Computed values

The Zn$_{Ga}$ defect (next to 4 P) in Ga$_{2}$In$_{5}$P$_{5}$As$_{2}$ (Cm, No. 8) (1 in 6) was studied in vdW-DF (remark: doubtful: it includes the strain energy of another functional's geometry), where its energy of substitution equals 0.66 eV.

Within HSE06 hybrid DFT, the Mg$_{Ti}$ defect (12-fold site) in Ti$_{5}$Se$_{4}$ (I4/m, No. 87) (1 in 15) is found to have an energy of substitution of 1.33 eV.

The In$_{P}$ defect in Mg$_{2}$PN$_{3}$ (Cmc2$_{1}$, No. 36) (1 in 8) was studied in PBEsol+D3(BJ) (remark: doubtful: it includes the strain energy of another functional's geometry), where its energy of substitution equals 7.79 eV.

Within DFT-LDA, the Zn$_{Al}$ defect in AlIn$_{2}$Zr$_{3}$ (P4/mmm, No. 123) (1 in 4) (remark: doubtful: it includes the strain energy of another functional's geometry) is found to have an energy of substitution of 0.43 eV.

Within AM05, the Hf$_{Nb}$ defect (8-fold site) in W$_{4}$Nb$_{5}$ (I4/mmm, No. 139) (1 in 15) (remark: doubtful: it includes the strain energy of another functional's geometry) is found to have an energy of substitution of 0.28 eV.

The Ta$_{Y}$ defect (20-fold site) in Al$_{2}$CuY (C2/m, No. 12) (1 in 9) was studied in HSE06 hybrid DFT (remark: doubtful: it includes the strain energy of another functional's geometry), where its energy of substitution equals 2.92 eV.

Within MACE-MPA-0 (machine-learned potential), the C$_{N}$ defect in Zr$_{6}$N (C2/m, No. 12) (1 in 4) is found to have an energy of substitution of 2.17 eV.

Cl substituting for O in Zr3O (R-3c) (1 in 8) was studied in r2SCAN meta-GGA (remark: doubtful), where its energy of substitution equals 4.80 eV.

Within r2SCAN+SOC, the Ge$_{Al}$ defect in AlRu$_{4}$Sc$_{2}$Mg (P4/mmm, No. 123) (1 in 4) (remark: doubtful: it includes the strain energy of another functional's geometry) is found to have an energy of substitution of 0.19 eV.

Within r2SCAN meta-GGA, the Sc$_{Zr}$ defect in AuZr$_{2}$B$_{2}$ (Cmmm, No. 65) (1 in 12) is found to have an energy of substitution of 0.20 eV.

The Hg$_{Sb}$ defect (site 2 of 3) in Ge$_{2}$BiSb$_{3}$Te$_{8}$ (Cm, No. 8) (1 in 9) was studied in rVV10, where its energy of substitution equals 0.44 eV.

Within MACE-MPA-0 (machine-learned potential), the Sc$_{Ti}$ defect (14-fold site) in Ni$_{3}$Ti$_{5}$ (P4/mmm, No. 123) (1 in 20) is found to have an energy of substitution of 0.30 eV.

The Sr$_{Ti}$ defect in C11b PdTi$_{2}$ (1 in 18) was studied in DFT (PBEsol), where its energy of substitution equals 3.11 eV.

Within DFT-LDA, the In$_{Al}$ defect (next to 2 P and 2 Sb) in Al$_{2}$Ga$_{4}$P$_{3}$Sb$_{3}$ (Cm, No. 8) (1 in 6) (remark: doubtful: it includes the strain energy of another functional's geometry) is found to have an energy of substitution of 0.36 eV.

The As$_{P}$ defect (site 2 of 2) in Sc$_{8}$P$_{3}$S$_{4}$ (C2/m, No. 12) (1 in 6) was studied in HSE06 hybrid DFT (remark: doubtful: it includes the strain energy of another functional's geometry), where its energy of substitution equals 0.42 eV.

The Bi$_{Ti}$ defect in Cr3Si-type PtTi$_{3}$ (1 in 24) was studied in r2SCAN meta-GGA, where its energy of substitution equals 1.14 eV.